Calculated properties

According to PET-OMat-S (machine-learned potential), CsNa2Sb (R-3m) has a Hill-averaged shear modulus GH of 7.24 GPa, a Young's modulus E in the Hill approximation of 17.40 GPa, a single-crystal elastic constant C11 of 36.07 GPa, a single-crystal elastic constant C12 of 9.16 GPa, a single-crystal elastic constant C13 of 0.81 GPa and a single-crystal elastic constant C33 of 10.97 GPa.
According to MACE-MPA-0 (machine-learned potential), HgCoS2 (P63/mmc) (remark: doubtful: it relaxed to a cell whose proportions differ from the given one's by over 8%) has a Hill-averaged shear modulus GH of 11.42 GPa, a Young's modulus E in the Hill approximation of 31.07 GPa, a single-crystal elastic constant C11 of 70.73 GPa, a single-crystal elastic constant C12 of 36.38 GPa, a single-crystal elastic constant C13 of 28.72 GPa and a single-crystal elastic constant C33 of 35.00 GPa.